Ga$_{12}$Ge$_{20}$Te$_{43}$S$_{25}$ glass (at.%); DFT (r2SCAN) (remark: a learned potential made the glass); static dielectric constant ε$_{0}$: 19.6
amorphous Ge32Sb14Si14S40; r²SCAN+D3 (remark: a learned potential made the glass); formation energy: -0.196 eV per atom
amorphous Hf51Al34Ti15 oxide; r²SCAN+rVV10 (remark: a learned potential made the glass); mass density: 7.010 g/cm3; Young modulus: 149 GPa; average number of nearest neighbors per cation: 5.82; mean bond length: 2.011 Å; formation energy: -3.51 eV per atom
Si$_{0.56}$Y$_{0.3}$Al$_{0.14}$O$_{1.339}$N$_{0.294}$ glass; DFT (r2SCAN) (remark: a learned potential made the glass); static dielectric constant ε$_{0}$: 9.40
amorphous Sb32Se68; DFT (r2SCAN) (remark: a learned potential made the glass); static dielectric constant ε$_{0}$: 26.0
(In$_{2}$O$_{3}$)$_{0.22}$(ZnO)$_{0.439}$(GeO$_{2}$)$_{0.341}$ glass; r²SCAN with HSE06's shift (remark: a learned potential made the glass); refractive index (633 nm): 1.995
W$_{50}$Ti$_{10}$B$_{40}$ glass (at.%); DFT (r2SCAN) (remark: a learned potential made the glass); mass density: 13.79 g/cm3; formation energy: -0.0709 eV per atom
amorphous Si82B12Al6 oxynitride with 25% N; r²SCAN with HSE06's shift (remark: a learned potential made the glass); theoretical E$_{Tauc}$: 5.70 eV; refractive index (633 nm): 1.618
In$_{20}$Ge$_{14}$Se$_{50}$S$_{16}$ glass (at.%); r²SCAN+rVV10 (remark: a learned potential made the glass); mass density: 4.551 g/cm3; Young modulus: 24.5 GPa; average coordination number: 3.07; mean bond length: 2.523 Å; formation energy: -0.373 eV per atom
Co$_{77}$B$_{23}$ glass (at.%); DFT (r2SCAN) (remark: a learned potential made the glass); mass density: 8.304 g/cm3; average coordination number: 12.1; mean bond length: 2.383 Å; formation energy: 0.0210 eV per atom
(SiO$_{2}$)$_{0.64}$(MgO)$_{0.36}$ glass; r²SCAN+rVV10 (remark: a learned potential made the glass); mass density: 2.579 g/cm3; Young modulus: 82.2 GPa; average number of nearest neighbors per cation: 4.24; mean bond length: 1.784 Å; formation energy: -2.97 eV per atom
C$_{85}$H$_{10}$Si$_{5}$ glass (2.959 g/cm3); r²SCAN+rVV10 (remark: a learned potential made the glass); Young modulus: 538 GPa; average coordination number: 3.68; mean bond length: 1.566 Å; formation energy: 0.501 eV per atom; pressure (p): 12 GPa
B$_{55}$C$_{35}$N$_{10}$ glass (at.%, 3.082 g/cm3); r²SCAN with HSE06's shift (remark: a learned potential made the glass; this method failed a lab check: refractive index); refractive index (633 nm): 3.330
Ge$_{18}$Sb$_{26}$Te$_{9}$Se$_{47}$ glass (at.%); DFT (r2SCAN) (remark: a learned potential made the glass); static dielectric constant ε$_{0}$: 25.0
(ZnO)$_{0.39}$(SiO$_{2}$)$_{0.29}$(WO$_{3}$)$_{0.2}$(SnO$_{2}$)$_{0.12}$ glass; r²SCAN with HSE06's shift (remark: a learned potential made the glass); refractive index (633 nm): 1.835
(Ta$_{2}$O$_{5}$)$_{0.6}$(Nb$_{2}$O$_{5}$)$_{0.139}$(ZrO$_{2}$)$_{0.261}$ glass; r²SCAN+rVV10 (remark: a learned potential made the glass); mass density: 6.753 g/cm3; Young modulus: 93.9 GPa; average number of nearest neighbors per cation: 5.81; mean bond length: 1.989 Å; formation energy: -3.08 eV per atom